DFT results

| compound | symmetry | case | method | formation energy from the elements [eV atom⁻¹] |
|---|---|---|---|---|
| monoclinic silver nickelate | C2/m, monoclinic | - | DFT-r2SCAN | -0.81 |
| Ra2MgMoO6 | Fm-3m | - | DFT-r2SCAN | -2.80 |
| cubic Sc₂CoO₄ | Fd3̄m, cubic | - | r2SCAN+U | -3.14 |
| Cs6PtGa4S10 | C2/m | - | DFT-r2SCAN | -1.21 |
| La3Zn3HfTaO12 | Ia-3 | - | DFT-r2SCAN | -3.10 |
| tetragonal AlLaSrGeO₆ | P4/nmm, tetragonal | - | DFT-r2SCAN | -3.06 |
| orthorhombic BeCo₃Ge₂ | Amm2, orthorhombic | - | DFT-r2SCAN | 0.02 |
| NbO(PO4) | P212121 | - | DFT-r2SCAN | -2.69 |
| Li2Zr2O3 | R-3m | - | DFT-r2SCAN | -2.28 |
| hexagonal Ga₃CuNd₂ | P6/mmm, hexagonal | - | DFT-r2SCAN | -0.65 |
| orthorhombic V₂HfN₃ | Immm, orthorhombic | spin-restricted | DFT-r2SCAN | -1.36 |
| orthorhombic InIrCo₂Sc₁₂Si₂ | Immm, orthorhombic | - | DFT-r2SCAN | -0.55 |